Calculated properties

Compound & Symmetry & System & Functional & Remark & Result \\
\hline
low-density amorphous InGaZnO4 (4.75 g/cm³) & - & metal with a share of the trapped electrons at an O vacancy holding one H (charge -1; with two electrons trapped on metals) & DFT-r2SCAN & such values missed their lab check, which had only other elements; a learned potential made the glass; some sites may ionize in a larger cell; some sites aren't minima in HSE06; some sites include a lasting rearrangement of the glass; most sites are probably less stable than at charge +1 & average absolute ¹¹⁵In quadrupole coupling constant C_Q over 26 sites occupied by In 287 MHz; minimum magnitude of the ¹¹⁵In quadrupolar coupling constant C_Q over 26 In sites 118 MHz; highest absolute value of C_Q(¹¹⁵In) across 26 sites occupied by indium 454 MHz; 1σ spread in the magnitude of C_Q(¹¹⁵In) across 26 In sites 94 MHz; absolute value of C_Q(¹¹⁵In), averaged over the 5 sites with 2-fold oxygen coordination 367 MHz; absolute value of C_Q(¹¹⁵In), averaged over the 9 sites with 3-fold oxygen coordination 321 MHz \\
SiH3(NMe2) adsorbed on bare Si(100), with buckled dimers (p(2×2)) & - & coverage 0.85 per nm², reacted: split into SiH3 (on Si) and C2H6N (on Si), 1 Si-N bond opened & RPBE-D3//r2SCAN+rVV10 & the same calculation in r2SCAN+rVV10 missed its lab check; other products may be lower & energy of reactive adsorption from the gas phase, negative for exothermic adsorption -2.15 eV \\
clean Ru(0001) & - & reaction Ru(dmpd)2 → C14H21Ru* + H* (by C-H scission; Ru(dmpd)2 = bis(2,4-dimethylpentadienyl)ruthenium) at a full inhibitor layer of bis(dimethylamino)dimethylsilane (bound by SiMe2(NMe2)2 → SiC6H17N2* + ½ H2; 1.9 per nm²), less one molecule per cell,, 10 Pa gas pressure, 1.57 nm² cell & transition-state theory on rev-vdW-DF2//r2SCAN+rVV10 & not checked against measurements; a higher saddle may lie on the way; a spectator ligand has slipped on or left its metal; an unconfirmed saddle; the inhibitors move aside, over an unknown barrier; with estimated vibrations & log kb (base 10, backward reaction, s⁻¹) at 250 °C 10.4; decadic logarithm of the reaction probability per incident molecule at 250 °C 0.0 \\
the reaction SiH2F2* → SiHF2* + H* on Si-terminated PtSi(011) (axes b < a < c) & - & - & rev-vdW-DF2 & not checked against measurements & ΔE of reaction with adsorbates at infinite separation -1.23 eV \\
substitutional CH3 on the N site in a freestanding h-BN monolayer & - & - & r2SCAN+rVV10 & the same atoms are lower as another defect; one charge is never the lowest in HSE06 (negative U); such values missed their lab check & (-/0) CTL above the VBM 5.86 eV; absolute (0/-1) transition level (vacuum level = 0) -0.18 eV \\
the reaction MoCl5* → MoCl4* + Cl* on Mo(321) & - & - & harmonic transition-state theory on rev-vdW-DF2 & this method missed its lab check on barriers; the saddle has no imaginary mode on a rigid slab; it probably has a faster way to split; the saddle is mainly another motion than the bond's breaking; further bonds break past the saddle & log10 k_fwd (s⁻¹) at 200 °C 12.3; log10 k_fwd (s⁻¹) at 300 °C 12.3; log10 k_fwd (s⁻¹) at 400 °C 12.3; base-10 logarithm of the per-site reverse rate constant in s⁻¹ at 300 °C and unit coverages 1.5; log10 of the reaction probability per gas-surface collision at 300 °C 0.0 \\
O vacancy near the SiO2/4H-SiC(1-100) interface & - & layer: amorphous SiO2, distance from interface 2: 3.2 Å, bonded atoms: 2 Si & DFT-r2SCAN & one site in one model; one charge is only metastable; not converged with the cell's size; the same calculation in HSE06 missed its lab check & thermodynamic charge-state transition energy (+2/0) measured from the valence band top of 4H-SiC -0.36 eV \\
4H-SiC & P6_3mc & diffusion of interstitial beryllium, path: the lowest for long-range travel within one plane, charge +2 & DFT-HSE06 & not checked against measurements & minimum eigenvalue of ΔPij = Pij(saddle) − ⟨Pij(ground state)⟩, averaged over orientations, P being the elastic dipole tensor (positive for expansion) -0.4 eV; intermediate principal component of the activation elastic dipole, saddle point minus orientation-averaged ground state (positive if it expands the crystal) 2.5 eV; ΔP_max, largest principal elastic dipole of the transition state after subtracting the orientation-averaged ground-state dipole (positive for dilatation of the crystal) 8.9 eV \\
alpha-quartz SiO2 & - & B_Si center, N↑ − N↓ equivalent to 1 μB at q = 0 and 0 μB at q = -1 & DD-r2SCAN & such values missed their lab check & vertical PL energy, conduction band electron captured by the defect at q = 0 4.02 eV; vertical photoionization energy for electron emission from charge state -1 8.62 eV; vertical emission energy for radiative hole capture at charge state -1 1.96 eV; vertical absorption energy for exciting a valence band electron to the defect at charge 0 6.56 eV \\
gaseous SnEt2 & - & - & PBE0-D3(BJ) & - & molecular dipole moment 0.56 D; highest occupied molecular orbital eigenvalue, ε_HOMO -5.76 eV; computed HOMO-LUMO separation 3.44 eV; vibrational zero-point energy 334.3 kJ/mol; standard molar entropy S°_m(298 K) 382 J/(mol K); harmonic frequency of the mode with the highest IR intensity 3027 1/cm \\
wurtzite GaN & P63mc & Mg on Ga's site next to a vacancy of N, charge +1, spin 1/2, about Cs symmetry & DFT-HSE06 & this charge is never the stable one & N↑ − N↓ summed over all Ga atoms 0.55 electrons; N↑ − N↓ summed over all Mg atoms 0.12 electrons; N↑ − N↓ summed over all N atoms 0.33 electrons \\
OH on the Ru/Si-terminated CsCl-type RuSi(110) surface & - & - & r2SCAN+rVV10//rev-vdW-DF2 & the same calculation in rev-vdW-DF2 missed its lab check & formation energy with H2O(g) and H2(g) as reference states -0.41 eV \\
B-Nb2O5 & - & Ca_Nb center & r2SCAN with HSE06 band edges & a further charge may be stable & upper limit of the stable charge-state range -1 e; lowest stable charge state q -3 e \\
decomposition of surface-bound CH3N(CH2)CH3 to surface-bound CH3N(CH2)CH2 and hydrogen adatom on Ni(111) & - & - & harmonic transition-state theory on optB88-vdW//rev-vdW-DF2 & the same calculation in rev-vdW-DF2 missed its lab check on barriers & log10 k_fwd (s⁻¹) at 200 °C 4.4; log10 k_fwd (s⁻¹) at 300 °C 5.8; log10 k_fwd (s⁻¹) at 400 °C 6.8; base-10 logarithm of the per-site reverse rate constant in s⁻¹ at 300 °C and unit coverages 5.5 \\
SiHF/δ-Ni2Si(100) (Ni-terminated, axes b < a < c) & - & - & rev-vdW-DF2 & - & Bader net charge Q_ads 0.20 e; ΔΦ_ads at an area of 1.05 nm² per adsorbate 0.25 eV; highest harmonic wavenumber of the adsorbate 1515 1/cm \\
aqueous cleavage of the Si-O bond of Si(OH)3-OAs(OH)2 (a cluster model of arsenic-doped oxide) by F⁻ & - & 3 additional explicit H₂O, etchant at 1 mol L⁻¹, associative reaction path & ωB97M-V/SMD//B3LYP-D4 & this method missed its lab check; the change with temperature is unreliable & Gibbs free energy of activation ΔG‡ at 80 °C for the greatest climb from the reactants or any previously reached minimum 54.3 kJ/mol; log10 of the pseudo-first-order Eyring rate constant per bond in s⁻¹ at 80 °C and 1 mol/L etchant 4.8 \\
monoclinic HfO2 & P2_1/c & Ti_i center, charge-state-specific ground-state geometry & DFT-HSE06 & the supercell may bias an open shell's anisotropy; not checked against measurements & ΔE^f (q = +3, EF = Ev, hydrostatic, ΔV/V0 = -1.5%) 144 meV; ΔE^f (q = +3, EF = Ev, hydrostatic, ΔV/V0 = +1.5%) -198 meV; formation energy at -2% (001) biaxial strain relative to the unstrained crystal, charge state +3, Fermi level at the valence band maximum 133 meV; formation energy at +2% (001) biaxial strain relative to the unstrained crystal, charge state +3, Fermi level at the valence band maximum -311 meV; ΔEf (q = +3, EF = E_VBM) at -1% strain under uniaxial stress along [100] -58 meV; ΔEf (q = +3, EF = E_VBM) at +1% strain under uniaxial stress along [100] 36 meV \\
TaN & P-6m2 & isolated 1.78 nm thick (10-10) slab, thickness: 14 atomic layers, faces: nonequivalent, top termination: Ta, T: 300 K, current direction: [0001], projection: atomic spheres & DFT-r2SCAN & - & relative contribution of atomic layer 1 from the top (tantalum) to the ballistic conductance 47.1 %; relative contribution of atomic layer 2 from the top (nitrogen) to the ballistic conductance 3.7 %; relative contribution of atomic layer 3 from the top (tantalum) to the ballistic conductance 6.0 %; relative contribution of atomic layer 4 from the top (nitrogen) to the ballistic conductance 0.8 %; relative contribution of atomic layer 5 from the top (tantalum) to the ballistic conductance 5.2 %; relative contribution of atomic layer 6 from the top (nitrogen) to the ballistic conductance 0.6 % \\
fcc Al(111) / L12 Al3Sc(111) junction & - & bottom-up, matched 4:1 in-plane cells, ≤ 1.2% lattice strain, aligned close-packed directions & LAK + Landauer transport & the same calculation in r2SCAN missed its lab check on sharp joins of pure metals; an idealized interface & ASR (area-specific resistance) 0.843 fΩ m²; mean electron reflection probability for incidence from the lower Al 65.1 %; mean R for electrons entering the interface from the upper Al3Sc 13.5 %; specific Landauer conductance (per unit area) 0.4661 ×10¹⁵ S/m² \\
clean W(110) & - & ordered monolayer of the phosphonic acid C11H25O4P (R-PO(OH)2 → RPO3H* + ½ H2, R = 11-hydroxyundecyl) & optB88-vdW on rev-vdW-DF2 geometries & not checked against measurements; a small difference, which magnifies errors & reaction energy ΔEr per molecule inserted into the monolayer (from 3.54 to 4.04 molecules/nm², negative if downhill) -3.9 eV; reaction energy ΔEr per molecule inserted into the monolayer (from 4.04 to 4.72 molecules/nm², negative if downhill) -5.3 eV \\
gas-phase reaction InCl2(OMe) → InCl2 + OMe & - & - & ωB97M-V//PBE0-D3(BJ) & not checked against measurements & DH_298 (bond dissociation enthalpy) 276.7 kJ/mol; G(products) − G(reactants) at 298 K and 1 bar 230 kJ/mol; G(products) − G(reactants) at 500 K and 1 bar 196 kJ/mol; G(products) − G(reactants) at 700 K and 1 bar 162 kJ/mol \\
B4 Zn0.67Mg0.33O with 2.08 uncompensated O vacancies per 100 O sites & - & fully relaxed Zn32Mg16O47 supercell, one special quasi-random structure & DFT-r2SCAN & not checked against measurements & longitudinal acoustic velocity along c (open circuit) 6.69 km/s \\
(113) twin boundary in C54 TiSi2 decorated with N interstitials & - & areal solute density 1.4 atoms/nm², lattice parameters ordered a < b < c & DFT-PBEsol & not checked against measurements & segregation energy from the same sort of site in bulk TiSi2 (negative if bound) at the most stable site -1.97 eV \\
one adsorbed Ir atom on the bare (100) surface of MgO & - & - & r2SCAN+rVV10 & - & d_min(adatom–O) at the lowest-energy adsorption site 1.98 angstrom; vertical distance above the outermost atom of the clean surface, at the minimum-energy site 1.96 angstrom; QTAIM (Bader) charge at the minimum-energy site -0.35 e; abs(μ_spin) on the adatom (Hirshfeld, lowest site) 1.00 μ_B \\